Ru(0001) with an ordered (2×2) adlayer of hcp-site O at θ = 1/4, reaction Si2Cl6 → SiCl3* + SiCl3* (dissociative adsorption; SiCl3 = trichlorosilyl), surface cell area 1.01 nm²; rev-vdW-DF2//r²SCAN+rVV10 (remark: not checked against measurements; a more strongly bound state lies off this path); E_ads before reaction (negative = bound): -1.35 eV
amorphous HfO2 surface at a coverage of 6.7 F atoms per nm², Si atom (bonded to 3 C and Cl) of intact adsorbed SiMe3Cl, θ = 0.84 nm⁻²; r²SCAN ΔSCF on r²SCAN+rVV10 geometries (remark: its lab check passed, but had no case like this; one small patch, and a learned potential made the glass; the surface is metastable, as it has a lower form); Si 2p3/2 BE (vs. E_vac of the adsorbate-free surface, one-point calibration to experiment): 107.23 eV
V_O with H and F added, near the amorphous HfO2/amorphous SiO2 interface, 0.3 Å into the a-HfO2 from interface 1; HSE06 (remark: one site in one model; this method missed its lab check); isotropic HFCC (177Hf) of the atom with the largest spin population, charge state +1: 37.2 MHz
MgAl2O4 glass, one Ar atom, static geometry at the minimum-energy site of one simulation cell, centre 2.36 Å from the closest atom of the guest-free glass, closest contact Ar···Mg = 2.55 Å; r²SCAN+rVV10 (remark: a learned potential made the glass; bonds of the glass change); highest harmonic frequency from the guest-only partial Hessian: 220 cm^-1; ω_harm of the guest (2nd highest mode, fixed host): 170 cm^-1; 3rd highest harmonic frequency from the guest-only partial Hessian: 120 cm^-1
cubic perovskite strontium titanium oxide, Ir at the Ti position, Δμi = 0 for all elements, relative to the elemental phases; HSE06 (remark: not converged with the cell's size; a hybrid suits this metal reservoir poorly; not checked against measurements); formation energy in the +3 charge state with the Fermi level at the valence band maximum: 4.50 eV
surface step Si3H8* + F* → SiH3SiH2SiH2* + HF* on the Si-terminated NbSi2(10-12) surface carrying 16.3 preadsorbed F per nm², 1.53 nm² surface supercell; r²SCAN+rVV10//rev-vdW-DF2 (remark: the same calculation in rev-vdW-DF2 missed its lab check on clean surfaces' barriers; the surface itself rearranges; the layer rearranges into a lower form than its reference; it may split as it lands; the layer rearranges into a higher form than its reference, and a lower one may exist; the layer has a lower arrangement that the search missed; may include a further rebuilding of the surface); activation energy relative to the separately adsorbed reactants: 1.86 eV
amorphous InGaZnO4, reaction Ga-O + CH3OH → Ga-OCH3 + H-O of one molecule with one Ga-O bond, at one 1.85 Å bond picked as typical, with the attacked Ga bonded to 4 O, and the leaving O to 1 Ga, 1 Zn and 1 In at angles of 112° and 119° to the bond; r²SCAN on r²SCAN+rVV10 geometries (remark: the same calculation in r2SCAN+rVV10 missed its lab check on reaction energies; a learned potential made the glass; other bonds change too; the search is unsure in glasses with a metal; the molecule falls apart with no barrier; the attacked bond doesn't fully break); ΔE_rxn (vs. free molecule + empty glass, negative = favourable): 2.43 eV
reaction NiCp(NO)* → Ni(NO)* + (Cp)* on Ni/Si-terminated NiSi(111) precovered with 1.9 (Cp) per nm², 1.54 nm² surface supercell; harmonic transition-state theory on RPBE//rev-vdW-DF2 (remark: the surface itself rearranges; only an estimate, as no saddle converged; may be too fast, as any rise to the separated fragments isn't counted); log₁₀ of the forward rate constant kf (s⁻¹) at 200 °C: -3.2; log₁₀ of the forward rate constant kf (s⁻¹) at 300 °C: -0.4; log₁₀ of the forward rate constant kf (s⁻¹) at 400 °C: 1.5; log10 of the reactive sticking coefficient at 300 °C, neglecting site blocking by the layer: -9.1
4H-carborundum, Al at the Si position complexed with vanadium at the Si position, 4H stacking, defect charge 0, Si site with 4×C at 1.89 to 1.90 Å plus Si site with 4×C at 1.88 to 1.89 Å; r2SCAN; Si Bader charge averaged over 4 atoms located 4.1 Å from the center of the defect: 2.73 e; atoms-in-molecules (AIM) charge of one carbon atom 4.5 Å from the defect's center: -2.73 e; atoms-in-molecules (AIM) charge of one silicon atom 4.6 Å from the defect's center: 2.73 e
Mg-doped 4H-SiC (P6₃mc, 3.0×10²¹ cm⁻³, 6.25% of Si sites substituted), neutral impurity under periodic boundary conditions, cubic-like (k) site surrounded by 4 C, site-symmetry group 3m, cell held at the undoped r2SCAN lattice, without spin-orbit coupling; HSE06 on r²SCAN geometries (remark: not checked against measurements; another form is close in energy, and other methods may prefer it); doping-induced shift of the lowest sublevel of the split Ec (minority spin, ↓): -0.016 eV; spectral weight carried by the lowest level split from the bottom of the conduction band, for minority spin: 59 %; change in energy with doping of the next-to-lowest level split from the bottom of the conduction band, for minority spin: 0.323 eV; spectral weight of the second-lowest CBM-derived level (minority spin): 37 %
amorphous In-Ga-Zn oxide (In:Ga:Zn = 1:3:2), Ga atom (bonded to 4 O; 3.44 Å from the defect) at an O vacancy holding two H (charge +2; as one H on metal and a hydroxyl; the missing O was bonded to 2 Ga and 2 Zn; nearest metals Zn at 1.5 Å, Ga at 1.9 Å, Zn at 2.2 Å, Ga at 2.3 Å and Ga at 3.3 Å); HSE06 on r²SCAN geometries (remark: such values missed their lab check; a learned potential made the glass); C_Q(⁷¹Ga): -13.4 MHz
near-interface O vacancy complexed with 2 F atoms at o-Hf0.5Zr0.5O2(100)/a-Al2O3, 0.7 Å into the a-Al2O3 from interface 1; HISS (remark: one site in one model; a lower structure may be missing; not checked against measurements); passivation energy referenced to molecular F2, negative when exothermic, with EF at mid-gap of orthorhombic Hf0.5Zr0.5O2: -7.20 eV; passivation reaction energy (negative if exothermic) from 2 HF, releasing H2 (Fermi level at mid-gap of orthorhombic Hf0.5Zr0.5O2): -1.12 eV
ordered AlSb0.5As0.5 (space group #115), Ti at the Al position, atomically ordered alloy; r²SCAN+rVV10 with HSE06 band edges (remark: such peaks were too low in GaN; this method missed its lab check on levels); PL peak position for radiative electron capture by the +1 charge state: 0.61 eV
zirconium disilicide (space group #63), one Cl atom captured by the Si monovacancy, minimum-energy V_Si site, local environment of Cl: 10 Si, 4 Zr; r2SCAN (remark: rough, from a coarse k-mesh); trace of the relaxation volume tensor: 8.7 Å³
Cr(C5H5)(CO)3H (solid), molecular solid, P21/c, 4 f.u. per primitive cell; rev-vdW-DF2; dens.: 1.704 g/cc; unit cell dimension along the unique axis: 7.118 Å; lowest zone-centre optical phonon wavenumber: 24 cm^-1
the reaction SiH3CH3* → CH3* + SiH3* on Si-terminated IrSi(011) (axes b < a < c) precovered with 2.5 CH2CHCH2 per nm², 1.57 nm² cell; harmonic transition-state theory on RPBE//rev-vdW-DF2; log10 of the reactive sticking coefficient at 300 °C, neglecting site blocking by the layer: -28.8
gallium zinc oxide (amorphous, 1 Ga per 2 Zn), undefected; r²SCAN with semicore states (remark: such values missed their lab check; a learned potential made the glass); site- and sample-averaged magnitude of the quadrupolar coupling C_Q for ¹⁷O (7 quenched samples): 3.67 MHz; mean absolute ¹⁷O quadrupolar coupling constant C_Q (minimum of 7 quenched samples): 3.60 MHz; average absolute oxygen-17 quadrupole coupling constant C_Q (largest of 7 quenched samples): 3.87 MHz; 1σ inter-sample scatter of the mean ¹⁷O NQCC magnitude, C_Q, over 7 quenched models: 0.09 MHz; mean size of the quadrupole coupling C_Q of ⁶⁷Zn, mean over 7 quenched samples: 24.0 MHz; lowest average absolute ⁶⁷Zn quadrupole coupling constant C_Q of 7 quenched models: 22.2 MHz
zinc-blende GaP (space group F-43m), interstitial H, net spin 1 μB at charge 0 and 0 μB at charge -1, in a metastable form at charge -1; r2SCAN (remark: one charge is never the lowest (negative U); such values missed their lab check); emission FWHM at 0 K for electron capture in charge state 0: 0.16 eV; full width at half maximum of the emission band at 0 K for hole capture at charge -1: 0.17 eV
bixbyite indium sesquioxide, Si at the In position complexed with an O interstitial, charge +2, C1 symmetry, local vibrational mode: the 4th highest of 5, mostly of atoms other than the defect's O and Si; r2SCAN (remark: may lie within the host's longitudinal optical band); modal KE fraction (O neighbour, 1.78 Å from defect Si): 0.18; modal KE fraction (O neighbour, 1.77 Å from defect Si): 0.17; kinetic energy distribution (KED) fraction for the Si atom in the defect: 0.08; modal KE fraction (nearby O, maximum of 3 values): 0.07; modal KE fraction (nearby O, 2nd highest value of 3): 0.07; mode kinetic energy fraction on the 3rd-largest contributor of 3 nearby O atoms: 0.07
reaction MoH2Cp2* + O* → MoH2(cyclo[CCHCHCHCH])(Cp)* + OH* on Mo(321) precovered with 10.8 O per nm², 1.67 nm² surface supercell; RPBE//rev-vdW-DF2 (remark: an adsorbate's ring lies on the surface, and has nearly left its metal; an adsorbed state may be short-lived; it may split as it lands; the barrier may be far too high, as the path may not begin at the reactant's lowest pose); activation energy relative to the separately adsorbed reactants: 1.80 eV
ordered Hf0.5Zr0.5O2 (space group #7), Al at the Hf position complexed with F at the O position, polar orthorhombic phase, Hf and Zr in alternate (001) planes, charge +1, spin 1/2, on the O site with 2 Hf and 1 Zr at a mean 2.11 Å, about C1 symmetry, nucleus: O with 1 Al at 1.88 Å and 2 Zr at 2.05 to 2.22 Å, 2.65 Å from the atom with the most spin; HSE06 (remark: a lower, rearranged state exists); isotropic part of the ¹⁷O hyperfine tensor: -7.56 MHz; anisotropic ¹⁷O hyperfine coupling constant b (A∥ = a + 2b): -6.35 MHz; Voronoi spin population of the atom: 0.035 electrons; s-orbital spin population in the atom's PAW sphere: 0.001 electrons; atomic p spin population ρp (PAW sphere): 0.031 electrons
bare (110)-oriented RuAl surface, ordered monolayer of the thiol C11H24OS (R-SH → RS* + ½ H2, R = 11-hydroxyundecyl); rev-vdW-DF2 (remark: not checked against measurements; r2SCAN+rVV10's magnetism here may be an artefact; a small difference, which magnifies errors); incremental reaction energy per added molecule (3.19 → 3.99 nm⁻², negative if exothermic): -3.6 eV; incremental reaction energy per added molecule (3.99 → 5.32 nm⁻², negative if exothermic): -2.7 eV
niobium(IV) carbide (space group #225), gold impurity atoms dissolved, rich limits from the elemental reference phases or the onset of spontaneous vacancy formation, neglecting secondary compound phases; r2SCAN (remark: this method missed its lab check; this route is in doubt); activation energy for Nb-vacancy-mediated diffusion at equilibrium under Nb-rich conditions, referenced to the most stable site: 6.63 eV; equilibrium activation energy Q for diffusion via C vacancies in the Nb-rich limit, measured from its lowest-energy site: 3.38 eV; equilibrium activation energy Q for diffusion via Nb vacancies in the C-rich limit, measured from its lowest-energy site: 6.44 eV; activation energy for C-vacancy-mediated diffusion at equilibrium under C-rich conditions, referenced to the most stable site: 3.44 eV
tetragonal germanium oxide, Ga at the Ge position complexed with Ga at the Ge position, charge 0, spin 1, about Cs symmetry, nucleus: O with 2 Ge at 1.86 to 1.87 Å and 1 Ga at 1.94 Å, 2.71 Å from the atom with the most spin, mean of 2 alike; DD-PBE0 on HSE06 geometries; isotropic part of the ¹⁷O hyperfine tensor: -1.90 MHz; anisotropic ¹⁷O hyperfine coupling constant b (A∥ = a + 2b): -2.34 MHz; ¹⁷O quadrupolar coupling constant CQ: 7.26 MHz; Voronoi spin population of the atom: 0.031 electrons
zirconium orthosilicate (space group #141), Ce at the Si position; HSE06 (remark: less sure for a partly filled d or f shell; a charge may not be stable; the carriers may be the host's own; the host's gap may be too narrow; not checked against measurements); (-1/-2) CTL above the VBM: 6.33 eV; (-1/-2) CTL below the CBM: 0.12 eV; (-2/-3) CTL above the VBM: 6.44 eV; (-2/-3) CTL below the CBM: 0.02 eV
cubic SrTiO3 (Pm-3m) with Ce on 6.25% of the Sr sites (1.0×10²¹ cm⁻³), periodic array of neutral dopants, at the undoped r2SCAN lattice, no spin-orbit coupling; TASK on r²SCAN geometries (remark: not checked against measurements; forms that distort the whole host were lower); EF relative to the CB edge (undoped host, rigid bands, equal number of added electrons): 0.137 eV; Fermi-level DOS of the undoped crystal in the rigid-band approximation (RBA) at the same electron density n: 1.5e+22 per eV per cm³
monoclinic zirconium oxide (space group #14), Pt at the Zr position, charge -3, spin 1/2, about C1 symmetry, nucleus: O with 4 Zr at 2.10 to 2.30 Å, 4.63 Å from the atom with the most spin; HSE06 (remark: this charge is never the stable one); atomic p spin population ρp (PAW sphere): 0.005 electrons
germanium, substitutional N complexed with the vacancy, at the measured lattice, charge -1, atom: Ge with 3 Ge at 2.49 to 2.50 Å, 2.0 Å from the defect; PBEsol ΔSCF on r²SCAN geometries (remark: such values missed their lab check; the ground state's spin is unsure; one k-point can split like atoms by about 0.3 eV); change in germanium 2p binding energy from its perfect-crystal value: -0.86 eV
tungsten silicide (space group #139), freestanding 1.14-nm-thick (110)-oriented thin film, 5-atomic-layer slab, ordered N adsorption on the top side at a coverage of 5.6 × 10¹⁴ atoms/cm², conduction along [1-10] at 300 K; PBEsol + non-self-consistent spin-orbit coupling on rescaled r²SCAN geometries (remark: not checked against measurements); conductance per unit width in the ballistic limit (Fermi energy shifted by -0.2 eV): 5.97 G₀/nm; conductance per unit width in the ballistic limit (Fermi energy shifted by -0.1 eV): 5.90 G₀/nm; conductance per unit width in the ballistic limit (Fermi energy shifted by +0.1 eV): 6.42 G₀/nm; conductance per unit width in the ballistic limit (Fermi energy shifted by +0.2 eV): 5.18 G₀/nm
NH2/H-terminated Si(100)-(2×1) (one of each per dimer, all NH2 on the same side of the dimer row), band of the antisymmetric N-H stretch of NH2 bonded to Si (2 modes per cell) at the reacting site before the step N-H* + Hf(NEtMe)4 → N-Hf(NEtMe)3* + HNEtMe, 1.2 nm² supercell; rev-vdW-DF2; average interatomic distance in the bonds that stretch: 1.023 Å
α-Ga2O3 (R-3c) with Ce on 6.25% of the Ga sites (2.6×10²¹ cm⁻³), periodic array of neutral dopants, at the undoped r2SCAN lattice, no spin-orbit coupling; r2SCAN (remark: the same calculation in HSE06 missed its lab check; dopant states pin the Fermi level, so the carrier count is an estimate); rigid-band electron optical effective mass of the undoped host at equal carrier density: 0.316 mₑ; bare plasma frequency ωp of the pristine host under rigid-band n-type doping to the same carrier density: 1.01 eV
bare Ti(0001) facet, reaction CoCp(CO)2 → Co(C5H5)(CO)* + CO* (dissociative adsorption), surface cell area 1.19 nm²; r²SCAN+rVV10 (remark: r2SCAN+rVV10's magnetism here may be an artefact); ZPE contribution to the saddle-point energy relative to the separated reactants: -0.09 eV; zero-point vibrational energy (ZPVE) correction to the reaction energy of the product relative to the separated reactants: -0.07 eV